Computed values

At the r2SCAN+rVV10 level, a free-standing (111) film of 6 cation layers cut from polar orthorhombic (Pca21) ZrO2 (polar axis c, with 1 × (OH⁻ added on the positive face and H⁺ added on the negative face), doped with 2 La for Zr and 1 O vacancy per 46 Å² cell, dopants in the outermost cation layer at the polarization's negative face) (remark: not checked against measurements; includes a lasting rearrangement of the host) shows a La dopant formation energy with hexagonal La2O3 as source and monoclinic ZrO2 as sink of -0.690 eV per La.
At the one-shot HSE06 on r2SCAN+rVV10 orbitals and geometries level, a free-standing (001) slab of monoclinic (P21/c) Hf0.5Zr0.5O2 with 6 cation layers (Hf and Zr in alternate planes, 2×1 cell, bare, doped with 1 La for Hf and 1 interstitial H per 53 Å² cell, dopants in the middle layers) (remark: not checked against measurements) shows a doping reaction energy (reactants: H2O and hexagonal La2O3, by-product: monoclinic HfO2) of 0.502 eV per La.
According to r2SCAN+rVV10, a free-standing (101) film of 6 cation layers cut from tetragonal (P42/nmc) HfO2 (indexed on a 3.6 × 3.6 × 5.2 Å cell, with 2 H2O taken up on each face, doped with 1 La for Hf and 1 interstitial H per 45 Å² cell, dopants in the middle layers) (remark: not checked against measurements) has a doping reaction energy (reactants: H2O and hexagonal La2O3, by-product: monoclinic HfO2) of 0.001 eV per La.
According to r2SCAN on r2SCAN+rVV10 geometries, a free-standing (10-10) film of 6 cation layers cut from wurtzite (P63mc) AlN (3×2 cell, bare, doped with 1 La for Al per 92 Å² cell, dopants in the second cation layer) (remark: not checked against measurements) has a solution energy (taking up rock-salt LaN and giving off wurtzite AlN) of 2.171 eV per La and a change in the vacuum level difference across the slab relative to the undoped slab (surface closer to the dopants minus surface farther away) of -0.68 eV.